DFT results

Calculations on C on Sn's site in rutile SnO2 (space group P42/mnm) (neutral, C relaxed off the site, like an interstitial beside a vacancy, averaged over directions) with r2SCAN + T-matrix and Boltzmann transport (remark: this method missed its lab check) yield a lattice thermal conductivity κL (300 K, 1e17 defects/cm³) of 47.1 W/mK, a κph (T = 300 K, n_def = 1 × 10¹⁸ cm⁻³) of 46.4 W/mK, a lattice thermal conductivity (LTC) with 1 × 10^19 defects/cm^3 at T = 300 K of 41.2 W/mK, a κph (T = 300 K, N_def = 1 × 10²⁰ cm⁻³) of 24.0 W/mK and a phononic thermal conductivity at 300 K with 1 × 10²¹ defects per cubic centimetre of 8.78 W/mK.

Calculations on Fe on B's site in cubic BAs (space group F-43m) (charge +1, no free-carrier scattering) with PBEsol (partly with r2SCAN force constants) + T-matrix and Boltzmann transport (remark: the same calculation in r2SCAN missed its lab check on dopants that give free carriers; from a small supercell, whose images affect the defect strongly) yield a lattice thermal conductivity κL (300 K, 1e17 defects/cm³) of 1230 W/mK, a κph (T = 300 K, n_def = 1 × 10¹⁸ cm⁻³) of 1070 W/mK, a lattice thermal conductivity (LTC) with 1 × 10^19 defects/cm^3 at T = 300 K of 538 W/mK, a κph (T = 300 K, N_def = 1 × 10²⁰ cm⁻³) of 162 W/mK and a phononic thermal conductivity at 300 K with 1 × 10²¹ defects per cubic centimetre of 56.2 W/mK.